YSc2InN4 (space group Cmmm), neutral O interstitial, 32-atom cell / GW (G₀W₀@PBEsol) / computed largest Eg near the Fermi energy 1.949 eV / computed gap between the highest occupied and lowest unoccupied levels 1.949 eV